a fit to the RPA's screening (on r2SCAN's bands) gives Ag2MgSiSe4 (I-4, No. 82) an inverse screening length μ of 1.20 Å⁻¹.